compound & symmetry & system & functional & remark & result \\
\hline
hafnon (hafnium orthosilicate) & - & N$_\text{O}$–P$_\text{Si}$ complex, charge +1, spin 1/2, about Cs symmetry, nucleus: Hf with 7 O at 2.11 to 2.42 Å and 1 N at 2.32 Å, 2.32 Å from the atom with the most spin & DD-PBE0 on HSE06 geometries & - & Voronoi atomic spin population ρ -0.010 electrons \\
bare θ-TaN(0001), ending in Ta & - & C atom (in C5HF6O2; bonded to H and 2 C, and to 2 Ta of the surface) of reacted hexafluoroacetylacetone (enol) (split into C5HF6O2 (on Ta) and H (on Ta)), coverage 1.12 per nm² & r²SCAN ΔSCF on r²SCAN+rVV10 geometries & its lab check passed, but had no case like this; the surface is metastable, as it has a lower form; other products may be lower & C 1s BE (vs. E$_F$, one-point calibration to experiment) 284.65 eV \\
ferroelectric LiNbO3 & R3c & Ba on Li's site & r²SCAN & - & Bader charge of the Ba atom in charge state +1 1.51 e \\
an extra Ag atom in organosilicate glass (SiCOH) with CH2 as a quarter of its bridges & - & mean over cells' lowest sites & HSE06 on r²SCAN geometries & not checked against measurements; the glass is a bond-switching model & (+/0) defect level above the top of the valence band 3.63 eV; (0/-) defect level above the top of the valence band 4.19 eV \\
NH$_2$ adsorbed on Cl-precovered Ru(0001) with 6.9 Cl atoms per nm² & - & 1.02 nm² cell & rev-vdW-DF2 & - & net QTAIM charge on the adsorbate -0.25 e; work-function difference between the surface with and without the adsorbate -0.13 eV; harmonic ν$_{max}$ of the adsorbate 3381 1/cm \\
rutile germanium oxide & - & point defect W$_\text{Ge}$, charge +2, no free-carrier scattering, 1e20 defects/cm³, averaged over directions & r²SCAN + T-matrix and Boltzmann transport & this method missed its lab check on dopants that give free carriers; the defect's scattering is probably a little low & k$_L$ (T = 200 K) 52.5 W/(m·K); k$_L$ (T = 400 K) 27.3 W/(m·K); k$_L$ (T = 600 K) 18.7 W/(m·K) \\
2H-aluminium nitride & - & Be$_\text{Al}$–C$_\text{N}$ complex, charge -1, spin 1/2, about C3v symmetry, nucleus: Al with 4 N at 1.89 to 1.93 Å, 2.94 Å from the atom with the most spin & PBEsol on HSE06 geometries & the isotropic part lacks core polarization & ²⁷Al isotropic hyperfine coupling constant 2.56 MHz; ²⁷Al dipolar hyperfine coupling b (A$_∥$ = a$_{iso}$ + 2b) 0.54 MHz \\
h-boron nitride & P6$_3$/mmc, no. 194 & O$_\text{N}$–V$_\text{B}$ complex, at the measured lattice, charge 0, spin 1, about C2v symmetry, nucleus: N with 2 B at 1.40 Å, with the most spin, mean of 2 alike & HSE06 & - & ¹⁴N principal hyperfine coupling constant (smallest in magnitude) 16.4 MHz; intermediate-magnitude principal value of the ¹⁴N hyperfine tensor 18.4 MHz; largest-magnitude principal value of the ¹⁴N hyperfine tensor 79.2 MHz; core spin-polarisation contribution to the ¹⁴N Fermi contact term -20.5 MHz \\
Al$_4$Sb$_3$As & P$\bar{4}$3m, no. 215 & point defect Hf$_\text{Al}$, an ordered alloy & DD-RSH-CAM & a further charge may be stable; this method missed its lab check & highest stable charge state 1 e; lowest stable charge state 0.00 e \\
ZnO in the P63mc structure containing 5.9×10²⁰ titanium impurities per cubic centimeter on 1.39% of the zinc lattice positions & - & periodic array of neutral dopants, at the undoped r2SCAN lattice, no spin-orbit coupling & r²SCAN & not checked against measurements; the Fermi level is uncertain & height of the Fermi level above the conduction band bottom 1.188 eV \\
gaseous Al(CF3)Cl & - & name: chloro(trifluoromethyl)aluminium & binary-encounter-Bethe (BEB) theory on G0W0 levels//ωB97X-D3(BJ) & not checked against measurements & Maxwell-averaged electron ionisation rate coefficient ⟨σv⟩ at T$_e$ = 2 eV 2e-16 m³/s; Maxwell-averaged electron ionisation rate coefficient ⟨σv⟩ at T$_e$ = 3 eV 1.7e-15 m³/s; Maxwell-averaged electron ionisation rate coefficient ⟨σv⟩ at T$_e$ = 5 eV 1.2e-14 m³/s; Maxwell-averaged electron ionisation rate coefficient ⟨σv⟩ at T$_e$ = 10 eV 6.7e-14 m³/s \\
the gas-phase ligand exchange WH3(O)Cl + SiH4 → WH4(O) + SiH3Cl & - & - & CCSD(T)//ωB97X-D3(BJ) & not checked against measurements; the saddle lies below the separated products; its basis overbinds saddles with such heavy atoms, so the barrier is probably too low & enthalpy of activation at 298 K (singlet pathway, from separated reactants) 72.6 kJ mol⁻¹ \\
gas-phase oxidative addition NbHCp2 + H2O → NbH2Cp2(OH) & - & - & r²SCAN-D4 on a saddle from the learned potential OrbMol-v2 & not checked against measurements; DFT didn't confirm this saddle & transition-state electronic energy relative to the separated reactants, triplet path 210.5 kJ mol⁻¹ \\
α-quartz SiO$_2$(0001) surface with 9.7 geminal OH groups per nm² & - & etch step (*O)2SiF(OH) + HF(g) + H2O(g) → (*O)2SiF2 + H2O(g) + H2O(g) (HF replacing OH, with H2O as the proton's relay), 1.44 nm² cell & rev-vdW-DF2//r²SCAN+rVV10 & not checked against measurements & energy of co-adsorption of both molecules prior to reaction (exothermic negative) -1.03 eV; reaction energy ΔE$_r$ (free reactants → free products) 0.12 eV; reaction energy ΔE$_r$ (free reactants to adsorbed products, desorption excluded) -0.95 eV; total desorption energy of the two gaseous products 1.07 eV \\
Rh(C2H4)2(acac) adsorbed on Rh(111) precovered with 10.2 Si per nm² & - & 1.57 nm² cell, acac: acetylacetonate & rev-vdW-DF2 & this method missed its lab check on clean surfaces; the surface itself rearranges; a bond is so stretched that an adsorbate may be little more than its pieces; an adsorbed state may be short-lived & adsorption energy, with more negative values meaning stronger binding -3.68 eV \\
a-In-Zn-O (cation ratio In:Zn = 1:2) & - & O atom (bonded to 1 In and 3 Zn; 3.99 Å from the defect) at an O vacancy holding two H (charge +2; as one H on metal and a hydroxyl; the missing O was bonded to 2 In and 2 Zn; nearest metals In at 2.1 Å, Zn at 2.1 Å, Zn at 2.4 Å, In at 2.8 Å and Zn at 3.0 Å) & r²SCAN & such values missed their lab check; a learned potential made the glass & C_Q(¹⁷O) -2.10 MHz; asymmetry parameter of the nuclear quadrupole interaction 0.68 \\
titanium mononitride & Fm$\bar{3}$m, no. 225 & ordered alloy with Nb on 1 of 8 Ti sites, neutral Ti7NbN8 cell of symmetry Fm-3m, in tension along [100], other stresses relaxed & r²SCAN & - & shortest Ti–N bond length at peak stress among bonds present in the unstrained crystal 2.05 angstrom; maximum Ti–N bond length at peak stress (bonds as defined in the unstrained crystal) 2.43 angstrom; shortest Nb–N bond length at peak stress among bonds present in the unstrained crystal 2.13 angstrom; maximum Nb–N bond length at peak stress (bonds as defined in the unstrained crystal) 2.40 angstrom \\
[TeO$_2$(HO$_2$)$_2$(OH)$_2$]²⁻ anion in water & - & octahedral, singlet, ligand bound by 2 O, protonated at O ×2; ligand, in any protonation state: peroxide & ωB97M-V/SMD//B3LYP-D4 with no outer waters & - & Wiberg bond index (WBI) for Te–O(ligand) 0.44; Wiberg bond index between tellurium and the oxo oxygen 0.84; Wiberg bond index (WBI) between Te and the hydroxo ligand 0.54 \\
Al2La & Fd-3m & randomly placed La vacancies, 5.9 per 100 lattice sites, or 18% of the La sites & LDA on PBEsol geometries & - & g(E$_F$), electronic density of states per atom at the Fermi level 0.53 states/(eV atom) \\
gaseous GeMe3(SiCl3) & - & name: trimethyl(trichlorosilyl)germane & binary-encounter-Bethe (BEB) theory on Hartree-Fock orbitals with an ωB97M-V threshold & this method missed its lab check & maximum total electron ionization cross section σ$_{max}$ 23.4 Å² \\
OsAl & Pm-3m & free-standing 1.91 nm thick (110) film, 9 atomic layers & RPBE on rescaled r²SCAN geometries & not checked against measurements & energy ΔE above the bulk crystalline phase (T = 0 K) 0.202 eV atom⁻¹; (E − E$_{bulk}$)/A at 0 K (A the nominal surface area) 2.24 J m-2 \\
amorphous 3:2:1 indium-gallium-zinc oxide & - & In atom (bonded to 6 O and 1 H; to 6 O without the defect; 2.37 Å from the defect) at an O vacancy holding one H (charge -1; as H on metal; the missing O was bonded to 2 In and 1 Ga; nearest metals Ga at 1.7 Å, In at 1.8 Å, In at 2.2 Å, Ga at 3.1 Å and Ga at 3.4 Å) & r²SCAN & such values missed their lab check, which had only other elements; a learned potential made the glass; it may ionize in a larger cell; metals trap two of the electrons, and in HSE06 such forms are almost never as stable as charge +1 & C_Q (e²qQ/h) of ¹¹⁵In -299 MHz; asymmetry parameter of the nuclear quadrupole interaction 0.82 \\
elementary step Al(C$_2$H$_5$)$_3$* → Al(C$_2$H$_5$)$_2$* + C$_2$H$_5$* on Al$_3$Sc(111) (Al/Sc termination) precovered with 6.9 Cl per nm² & - & 1.16 nm² cell & RPBE//rev-vdW-DF2 & the layer rearranges into a higher form than its reference, and a lower one may exist; it binds differently on the clean surface & ΔΔE_TS (covered − clean, each vs. gas phase) 1.66 eV \\
H-passivated Ge(111) surface with one H bonded to each top-layer Ge & - & band of the Ge-H stretch of GeH bonded to three Ge (5 modes per cell) at the reacting site before the step Ge-H* + SiMe3(NMe2) → Ge-SiMe3* + HNMe2, 1.2 nm² cell & PBEsol & - & avg. bond length (stretching bonds) 1.553 angstrom \\